Simulation summary

Task: estimate the DFT-PBEsol result for TaHfScO6 (No. 102).
Answer: bulk elastic modulus 213 GPa

Task: estimate the EAM (force field) result for Co4WTa (No. 65) (remark: doubtful: it relaxed to a cell whose proportions differ from the given one's by over 8%).
Answer: bulk elastic modulus 189 GPa

Q: What does SevenNet-l3i5+D3(BJ) (machine-learned potential) give for MgZn2F6 (P-31m)?
A: The bulk elastic modulus is 94 GPa.

Task: estimate the DFT-PBEsol result for AlZr3C (No. 221).
Answer: bulk elastic modulus 145 GPa

Task: estimate the PET-OMAD-S (machine-learned potential) result for RhLiAgNaH6 (No. 216).
Answer: bulk elastic modulus 62 GPa

Q: What does SevenNet-l3i5 (machine-learned potential) give for InAg3Au2 (No. 187)?
A: The bulk elastic modulus is 98 GPa.

Task: estimate the PET-OMat-S (machine-learned potential) result for KLi2BP2 (I4/mmm).
Answer: bulk elastic modulus 29 GPa

Q: What does PET-OMat-S (machine-learned potential) give for AuSr2P (No. 166)?
A: The bulk elastic modulus is 30 GPa.